Simulation summary

Task: estimate the r2SCAN ΔSCF result for an O atom (neighbours Ga at 1.87 Å (which has 4 O), Zn at 2.07 Å (3 O), Zn at 2.09 Å (4 O), Zn at 2.14 Å (5 O); 3.24 Å from the defect) at interstitial H (charge -1; as H on metal; nearest metals Zn at 1.7 Å, In at 1.8 Å, Zn at 2.9 Å, Ga at 3.2 Å and In at 3.4 Å) in a-InGaZnO4 model prepared by cooling at 270 K/ps (remark: not checked against measurements; a learned potential made the glass; usually not the lowest form at this charge; includes a lasting rearrangement of the glass; without the cell's charged background, about 0.2 eV higher per unit of positive charge).
Answer: O 1s core-level shift (CLS) from the mean O binding energy in the pristine film 0.17 eV